Compound, Symmetry, Case, Method, Substitution energy [eV]
ordered AlP0.5As0.5, "R3m, #160", "S(P), sublattice concentration 1/7", PET-OMAD-S (machine-learned potential), -0.55
Ti2BiNaO6, "R3, #146", "In(Ti) (3-fold site), sublattice concentration 1/8", PBEsol, 6.59